DFT results

MoO3 on GaSe by r2SCAN+rVV10 (remark: unreliable, as it has next to no gap) => van der Waals gap 2.933 Å, interfacial dipole step ΔV 0.781 eV